{"formula": "Mg3B7O13S", "sg": "I-4c2, no. 120", "xc": "DFT-HSE06", "calculated band gap [eV]": 2.1}